Relaxed structures from a DFT study of N(CH3)2 adsorbed on Si-terminated Mo3Si(110) precovered with 11.8 Si per nm²

They can include metastable forms and reference structures, such as a clean host or a free molecule. Learned potentials proposed many of the starting structures, and made any amorphous part.

A slab (C2H6Mo48NSi40), relaxed in rev-vdW-DF2 with the first 32 atoms held:
97
Lattice="11.9807 0 0 -3.9936 11.2955 0 0 0 25" pbc="T T F"
Si 5.99 0 6
Si 9.984 1.412 6
Si 1.997 2.824 6
Si 5.99 4.236 6
Si -1.997 5.648 6
Si 1.997 7.06 6
Si 5.99 8.472 6
Si -1.997 9.884 6
Mo 0.499 0.706 6.865
Mo 3.494 0.706 6.865
Mo -0.499 3.53 6.865
Mo 8.486 3.53 6.865
Mo 4.493 6.354 6.865
Mo 7.488 6.354 6.865
Mo 0.499 9.178 6.865
Mo 3.494 9.178 6.865
Mo 7.987 0.706 7.729
Mo 5.99 2.118 7.729
Mo 3.994 3.53 7.729
Mo 1.997 4.942 7.729
Mo 0 6.354 7.729
Mo -1.997 7.766 7.729
Mo 7.987 9.178 7.729
Mo 5.99 10.589 7.729
Mo 1.498 2.118 8.594
Mo 10.483 2.118 8.594
Mo 6.489 4.942 8.594
Mo 9.485 4.942 8.594
Mo 2.496 7.766 8.594
Mo 5.491 7.766 8.594
Mo -1.498 10.589 8.594
Mo 1.498 10.589 8.594
Si 0.009 0.005 9.448
Si 3.984 1.403 9.449
Si 7.973 2.828 9.441
Si 0.002 4.222 9.433
Si -0.008 8.465 9.437
Si 3.996 9.87 9.423
Si 4.001 5.66 9.46
Si 7.975 7.043 9.459
Mo 9.444 0.67 10.294
Mo 6.521 0.765 10.329
Mo 5.436 3.488 10.322
Mo 2.545 3.574 10.311
Mo 1.468 6.306 10.3
Mo -1.457 6.403 10.334
Mo -2.532 9.115 10.311
Mo 6.536 9.208 10.31
Mo 9.975 3.522 11.125
Mo 7.974 4.92 11.132
Mo 1.991 9.185 11.106
Mo -0.011 10.57 11.113
Mo 1.992 0.686 11.153
Mo 0 2.109 11.155
Mo 5.974 6.326 11.181
Mo 4.005 7.763 11.18
Mo 0.395 4.83 12.102
Mo 4.397 10.483 12.07
Mo 7.494 10.694 12.131
Mo 4.505 1.957 12.185
Mo 7.576 2.249 12.191
Mo 8.492 7.609 12.185
Mo -0.404 7.905 12.196
Mo 3.452 5.05 12.27
Si 9.902 1.304 12.745
Si 2.109 2.881 12.696
Si -1.939 5.647 12.745
Si 1.93 7.044 12.688
Si -2.157 9.807 12.739
Si 2.058 11.283 12.715
Si 5.816 4.146 12.759
Si 6.129 8.571 12.753
Si 3.056 0.59 13.645
Si 0.711 0.999 13.66
Si -0.504 3.089 13.654
Si 9.133 3.641 13.654
Si 7.046 6.243 13.662
Si 4.712 6.656 13.712
Si 3.556 8.778 13.699
Si 1.175 9.295 13.662
Si 7.995 0.562 14.258
Si 1.951 4.996 14.258
Si -0.029 6.363 14.257
Si 5.936 1.877 14.37
Si -2.13 7.588 14.386
Si 6.086 10.493 14.365
Si 7.106 3.992 14.805
Si -0.871 9.665 14.802
H 4.108 3.828 15.518
N 2.08 4.291 15.825
C 3.313 3.65 16.255
H 3.181 2.555 16.358
H 0.129 4.772 16.469
C 0.997 4.176 16.787
H 0.673 3.124 16.896
H 3.64 4.053 17.23
H 1.322 4.542 17.777

A slab (C2H6Mo48NSi40), relaxed in rev-vdW-DF2 with the first 32 atoms held:
97
Lattice="11.9807 0 0 -3.9936 11.2955 0 0 0 25" pbc="T T F"
Si 5.99 0 6
Si 9.984 1.412 6
Si 1.997 2.824 6
Si 5.99 4.236 6
Si -1.997 5.648 6
Si 1.997 7.06 6
Si 5.99 8.472 6
Si -1.997 9.884 6
Mo 0.499 0.706 6.865
Mo 3.494 0.706 6.865
Mo -0.499 3.53 6.865
Mo 8.486 3.53 6.865
Mo 4.493 6.354 6.865
Mo 7.488 6.354 6.865
Mo 0.499 9.178 6.865
Mo 3.494 9.178 6.865
Mo 7.987 0.706 7.729
Mo 5.99 2.118 7.729
Mo 3.994 3.53 7.729
Mo 1.997 4.942 7.729
Mo 0 6.354 7.729
Mo -1.997 7.766 7.729
Mo 7.987 9.178 7.729
Mo 5.99 10.589 7.729
Mo 1.498 2.118 8.594
Mo 10.483 2.118 8.594
Mo 6.489 4.942 8.594
Mo 9.485 4.942 8.594
Mo 2.496 7.766 8.594
Mo 5.491 7.766 8.594
Mo -1.498 10.589 8.594
Mo 1.498 10.589 8.594
Si 7.98 2.825 9.445
Si 0.005 4.223 9.427
Si -0.009 8.48 9.427
Si 3.993 9.876 9.43
Si 0.007 0.01 9.454
Si 3.99 1.394 9.46
Si 4.006 5.66 9.456
Si 7.974 7.05 9.453
Mo 9.443 0.675 10.306
Mo 6.522 0.76 10.333
Mo 5.458 3.481 10.315
Mo 2.545 3.568 10.308
Mo 1.461 6.314 10.294
Mo -1.48 6.393 10.313
Mo -2.544 9.114 10.305
Mo 6.536 9.206 10.315
Mo 9.979 3.531 11.13
Mo 7.981 4.928 11.126
Mo 2.008 9.16 11.116
Mo 1.996 0.7 11.157
Mo 0.011 2.123 11.168
Mo 6.003 6.353 11.178
Mo 4.016 7.766 11.167
Mo -0.006 10.556 11.165
Mo 0.395 4.846 12.071
Mo 3.499 5.061 12.122
Mo -0.401 7.882 12.099
Mo 4.388 10.48 12.091
Mo 7.501 10.707 12.115
Mo 4.494 1.994 12.177
Mo 7.57 2.25 12.208
Mo 8.5 7.643 12.231
Si 9.899 1.319 12.75
Si -1.952 5.666 12.749
Si 1.911 6.974 12.742
Si -2.12 9.814 12.714
Si 2.037 11.288 12.723
Si 2.127 2.953 12.762
Si 5.826 4.181 12.752
Si 6.119 8.605 12.785
Si 3.039 0.652 13.626
Si 0.682 1.02 13.642
Si 4.665 6.703 13.649
Si -0.474 3.132 13.675
Si 9.146 3.648 13.658
Si 7.02 6.293 13.687
Si 3.343 8.806 13.662
Si 0.939 9.351 13.668
Si -0.015 6.279 14.232
Si 7.958 0.541 14.275
Si -1.914 7.841 14.313
Si 5.914 1.916 14.376
Si 2.072 4.923 14.354
Si 6.11 10.556 14.365
Si 7.102 4.013 14.797
Si -0.997 9.952 15.008
H 3.5 1.08 16.386
N -1.302 10.437 16.63
C 3.008 0.464 17.152
H -2.12 8.572 17.182
H 2.091 0.987 17.479
C -1.909 9.557 17.62
H 3.69 0.389 18.017
H -2.86 9.983 17.988
H -1.236 9.418 18.485

A slab (C2H6Mo48NSi40), relaxed in rev-vdW-DF2 with the first 32 atoms held:
97
Lattice="11.9807 0 0 -3.9936 11.2955 0 0 0 25" pbc="T T F"
Si 5.99 0 6
Si 9.984 1.412 6
Si 1.997 2.824 6
Si 5.99 4.236 6
Si -1.997 5.648 6
Si 1.997 7.06 6
Si 5.99 8.472 6
Si -1.997 9.884 6
Mo 0.499 0.706 6.865
Mo 3.494 0.706 6.865
Mo -0.499 3.53 6.865
Mo 8.486 3.53 6.865
Mo 4.493 6.354 6.865
Mo 7.488 6.354 6.865
Mo 0.499 9.178 6.865
Mo 3.494 9.178 6.865
Mo 7.987 0.706 7.729
Mo 5.99 2.118 7.729
Mo 3.994 3.53 7.729
Mo 1.997 4.942 7.729
Mo 0 6.354 7.729
Mo -1.997 7.766 7.729
Mo 7.987 9.178 7.729
Mo 5.99 10.589 7.729
Mo 1.498 2.118 8.594
Mo 10.483 2.118 8.594
Mo 6.489 4.942 8.594
Mo 9.485 4.942 8.594
Mo 2.496 7.766 8.594
Mo 5.491 7.766 8.594
Mo -1.498 10.589 8.594
Mo 1.498 10.589 8.594
Si 7.98 2.825 9.445
Si 0.005 4.223 9.427
Si -0.009 8.48 9.427
Si 3.993 9.876 9.43
Si 0.007 0.01 9.454
Si 3.99 1.394 9.46
Si 4.005 5.66 9.456
Si 7.974 7.05 9.453
Mo 9.442 0.675 10.306
Mo 6.522 0.76 10.333
Mo 5.457 3.481 10.315
Mo 2.545 3.568 10.308
Mo 1.461 6.314 10.294
Mo -1.48 6.393 10.313
Mo -2.545 9.115 10.305
Mo 6.535 9.206 10.315
Mo 9.978 3.531 11.13
Mo 7.98 4.928 11.126
Mo 2.008 9.16 11.116
Mo 1.995 0.7 11.157
Mo 0.011 2.123 11.168
Mo 6.003 6.353 11.178
Mo 4.016 7.766 11.167
Mo -0.006 10.557 11.166
Mo 0.395 4.846 12.071
Mo 3.499 5.062 12.122
Mo -0.402 7.882 12.1
Mo 4.388 10.48 12.091
Mo 7.5 10.707 12.114
Mo 4.493 1.994 12.178
Mo 7.57 2.25 12.208
Mo 8.499 7.643 12.231
Si -1.953 5.666 12.749
Si 1.91 6.974 12.742
Si -2.121 9.815 12.715
Si 2.036 11.288 12.723
Si 9.899 1.319 12.75
Si 2.127 2.953 12.762
Si 5.825 4.181 12.752
Si 6.118 8.605 12.785
Si 3.038 0.652 13.627
Si 0.681 1.02 13.642
Si 4.665 6.704 13.649
Si -0.474 3.132 13.674
Si 9.146 3.648 13.658
Si 7.02 6.293 13.686
Si 3.342 8.806 13.662
Si 0.938 9.351 13.668
Si -0.015 6.279 14.232
Si 7.958 0.54 14.275
Si -1.916 7.839 14.313
Si 5.914 1.915 14.376
Si 2.071 4.922 14.354
Si 6.11 10.556 14.364
Si 7.101 4.012 14.797
Si -0.999 9.948 15.008
H 3.571 1.047 16.399
N -1.307 10.435 16.629
C 3.03 0.455 17.152
H -2.195 8.598 17.165
H 2.121 1.014 17.442
C -1.968 9.579 17.605
H -2.917 10.034 17.942
H 3.678 0.363 18.041
H -1.325 9.426 18.49

A slab (C2H6Mo48NSi40), relaxed in rev-vdW-DF2 with the first 32 atoms held:
97
Lattice="11.9807 0 0 -3.9936 11.2955 0 0 0 25" pbc="T T F"
Si 5.99 0 6
Si 9.984 1.412 6
Si 1.997 2.824 6
Si 5.99 4.236 6
Si -1.997 5.648 6
Si 1.997 7.06 6
Si 5.99 8.472 6
Si -1.997 9.884 6
Mo 0.499 0.706 6.865
Mo 3.494 0.706 6.865
Mo -0.499 3.53 6.865
Mo 8.486 3.53 6.865
Mo 4.493 6.354 6.865
Mo 7.488 6.354 6.865
Mo 0.499 9.178 6.865
Mo 3.494 9.178 6.865
Mo 7.987 0.706 7.729
Mo 5.99 2.118 7.729
Mo 3.994 3.53 7.729
Mo 1.997 4.942 7.729
Mo 0 6.354 7.729
Mo -1.997 7.766 7.729
Mo 7.987 9.178 7.729
Mo 5.99 10.589 7.729
Mo 1.498 2.118 8.594
Mo 10.483 2.118 8.594
Mo 6.489 4.942 8.594
Mo 9.485 4.942 8.594
Mo 2.496 7.766 8.594
Mo 5.491 7.766 8.594
Mo -1.498 10.589 8.594
Mo 1.498 10.589 8.594
Si 7.964 2.818 9.433
Si -0.004 4.225 9.437
Si 7.976 7.047 9.45
Si -0.008 8.456 9.441
Si 3.993 9.871 9.421
Si 0.009 0.004 9.45
Si 3.978 1.403 9.45
Si 4.002 5.672 9.462
Mo 9.439 0.659 10.286
Mo 6.515 0.779 10.348
Mo 5.412 3.488 10.318
Mo 2.551 3.594 10.316
Mo 1.476 6.282 10.311
Mo -1.45 6.4 10.35
Mo -2.536 9.104 10.306
Mo 6.547 9.217 10.303
Mo -0.014 2.122 11.126
Mo 9.958 3.512 11.136
Mo 7.959 4.917 11.087
Mo 1.975 9.203 11.09
Mo -0.028 10.576 11.108
Mo 1.965 0.688 11.158
Mo 5.965 6.322 11.168
Mo 4.015 7.797 11.207
Mo 0.389 4.824 12.15
Mo 4.389 10.517 12.067
Mo 4.529 1.939 12.218
Mo 7.608 2.286 12.2
Mo 8.526 7.563 12.211
Mo -0.368 7.916 12.214
Mo 7.467 10.667 12.204
Mo 3.418 5.04 12.393
Si 1.974 7.066 12.638
Si 9.959 1.311 12.7
Si 2.117 2.85 12.663
Si 5.833 4.14 12.723
Si 10.005 5.576 12.73
Si 6.165 8.513 12.698
Si -2.151 9.773 12.709
Si 2.062 11.275 12.738
Si 3.088 0.507 13.622
Si 0.752 0.899 13.674
Si 7.109 6.149 13.669
Si 4.805 6.594 13.738
Si 1.395 9.211 13.728
Si 9.541 3.442 13.785
Si 3.867 8.781 13.858
Si 0.036 3.115 14.037
Si -0.101 6.373 14.202
Si 7.982 0.64 14.254
Si 5.924 1.944 14.401
Si 1.858 5.133 14.395
Si -2.135 7.599 14.422
Si 5.885 10.328 14.416
Si 7.344 3.882 14.637
Si -0.745 9.583 14.697
H 2.886 2.63 15.421
N 1.094 3.769 15.577
C 2.13 2.893 16.172
H -0.631 4.839 16.242
H 1.672 1.971 16.563
C 0.209 4.266 16.659
H 2.627 3.429 16.997
H -0.2 3.403 17.21
H 0.772 4.913 17.35
